When Ge2C3 [Cm] is calculated with r2SCAN, the average distance d_avg from Ge to the 3 nearest atoms is 1.974 Å.